Q: What does r2SCAN-D4//ωB97X-D3(BJ) give for the Ga(CH2)(CH3)2 + HF abstraction channel of the gas-phase F + Ga(CH3)3 reaction?
A: The heat of reaction ΔH at 298 K is -157.6 kJ/mol.

Task: estimate the PBEsol result for Al-on-Si substitution at the tetragonal-MoSi2(110)/Ti(0001) coincidence interface (area per solute 0.71 nm², surface cell ratio 4:9, relative rotation 0.1°, residual Ti strain 2.8% / 2.5%) (remark: not checked against measurements; an idealized interface, with no sites tried inside the Ti; a lower structure may exist).
Answer: minimum segregation energy over all sites, relative to a substitutional site in bulk MoSi2 (negative if bound) 0.24 eV

Q: What does HSE06 give for a Ga vacancy near the GaAs(110)/HfO2 interface (3.3 Å deep in GaAs at the lower interface 2, GaAs(110)/HfO2, 4 As neighbours) (remark: one site in one model; a metastable level; a broken-symmetry spin state; this method missed its lab check)?
A: The 0/-1 CTL relative to the GaAs VBM is 0.14 eV, the distance below the GaAs CBM of the Fermi level at which charge states 0 and -1 have equal formation energy is 1.11 eV, the ε(0/-1) − E_VBM, a-HfO2 is 3.28 eV, the trap depth below the conduction band of amorphous HfO2, 0/-1 transition is 2.28 eV, the -1/-2 CTL relative to the GaAs VBM is 0.33 eV and the distance below the GaAs CBM of the Fermi level at which charge states -1 and -2 have equal formation energy is 0.92 eV.

Task: estimate the r2SCAN+rVV10 result for the reaction 1/2 Cl2(g) → Cl(surface) on Si(111)(2×2) + 10.4 Cl/nm², adsorbed on the bare adatom–rest-atom surface (in-plane supercell area: 1.53 nm2) (remark: this method missed its lab check on metals; a rebuilt layer, which a real surface needn't reach).
Answer: mean reaction energy between zero coverage and this coverage -2.51 eV and mean energy of reaction for raising the coverage from 7.8 per nm² to this value -1.90 eV

Task: estimate the ωB97M-V//ωB97X-D3(BJ) result for the gas-phase protolysis Rh(C2H4)2(acac) + HBr → Rh(C2H4)2Br + Hacac (Hacac: acetylacetone (enol), acac: acetylacetonate).
Answer: quantum tunnelling correction factor at 100 °C from the Eckart model for the highest transition state 1, quantum tunnelling correction factor at 200 °C from the Eckart model for the highest transition state 1, quantum tunnelling correction factor at 300 °C from the Eckart model for the highest transition state 1 and quantum tunnelling correction factor at 400 °C from the Eckart model for the highest transition state 1

Q: What does HSE06 give for interstitial O near the interface of amorphous HfO2 on amorphous Al2O3 (5.1 Å into the amorphous Al2O3 from interface 2, bonded to 2 O at charge +2, bonded to 3 Al at charge -2) (remark: one site in one model; includes a wider rearrangement of the stack; the defect moves or rebonds away from this site; not converged with the cell's size; this method missed its lab check)?
A: The Hubbard U of the defect level, U_eff, with q = -1 as the middle charge state is -1.57 eV.

Q: What does RPBE give for Mn diffusion along the coincidence interface of Cu(111) with C-terminated 3C-SiC(-1-1-1) (domain-matched at 13:9 surface unit cells, 13.9° twist, SiC carrying strains of -1.4% and -1.4%) (remark: the same calculation in r2SCAN missed its lab check; an idealized interface)?
A: The E_segr vs the solute in its ground-state site in bulk Cu (<0 = bound) is -0.61 eV.

Q: What does DD-PBE0 on HSE06 geometries give for a defect pair of B at a substitutional site and Al at a substitutional site in cubic C (Fd-3m, cubic) (charge -1, spin 1/2, about C3v symmetry, nucleus: Al with 3 C at 1.78 Å and 1 B at 1.86 Å, part of the defect, 1.86 Å from the atom with the most spin) (remark: the isotropic part lacks core polarization)?
A: The ²⁷Al Fermi contact coupling A_iso is 173 MHz and the b(²⁷Al) = (A∥ − A_iso)/2 is 49.6 MHz.

Task: estimate the B2GP-PLYP-D3(BJ)//ωB97X-D3(BJ) result for gaseous Ti(NHtBu)(OMe)3 (name: (tert-butylamido)trimethoxotitanium) (remark: not checked against measurements).
Answer: vertical ionization energy 8.16 eV, adiabatic ionisation energy 7.27 eV, adiabatic electron affinity 0.20 eV and anion vertical detachment energy 0.92 eV

Q: What does RPBE-D3//r2SCAN+rVV10 give for BCl3 on hydroxylated MgO(111) with a bridging-OH density of 13.1 per nm² (molecular adsorbate, areal density 1.09 nm⁻²) (remark: not checked against measurements; a bond of the surface opens)?
A: The E_ads (negative for stable adsorption) is -1.86 eV.

Q: What does LAK on r2SCAN geometries give for an O atom (bonded to 1 In, 1 Ga and 2 Zn; 3.72 Å from the defect) at interstitial H (charge -1; as H on metal; nearest metals Ga at 1.8 Å, In at 1.9 Å, Ga at 2.6 Å, In at 2.8 Å and Zn at 3.5 Å) in amorphous InGaZnO4 cooled from the melt at 3 K/ps (remark: such values missed their lab check; a learned potential made the glass; usually not the lowest form at this charge; includes a lasting rearrangement of the glass)?
A: The ¹⁷O quadrupolar coupling constant C_Q is 2.52 MHz.

Task: estimate the PBEsol on HSE06 geometries result for an Au dopant on a Si site in 3C-SiC (F-43m, cubic) (3C polytype, charge -2, spin 1/2, about Cs symmetry, nucleus: Au with 4 C at 2.14 to 2.15 Å, part of the defect, 2.14 Å from the atom with the most spin) (remark: transition-metal guests' couplings missed their lab check; the orbital term is left out, and may be large).
Answer: isotropic hyperfine parameter a for ¹⁹⁷Au -29.8 MHz and b(¹⁹⁷Au) (A∥ = A_iso + 2b) 13.6 MHz